{"formula": "I-42d MgGeP2(001) on P63/mmc WSe2(0001)", "xc": "r2SCAN+rVV10", "separation work [J/m²]": 0.306, "minimum interfacial distance [angstrom]": 3.09, "interface dipole [eV]": 0.0992}
{"formula": "Rh(001)–LaAlO3(10−14) interface", "xc": "r2SCAN+rVV10", "interlayer distance at the interface [angstrom]": 1.75}
{"formula": "pyrite-type CuS2(100)/tetragonal BaHfN2(001) stack", "xc": "r2SCAN+rVV10", "remark": "this method failed a lab check: work of separation", "separation work [J/m²]": 0.835}
{"formula": "PbTi–a-ZrO2 interface", "xc": "r2SCAN meta-GGA", "remark": "a learned potential made the glass; this method failed a lab check: effective work function on HfO₂", "effective metal work function [eV]": 3.89}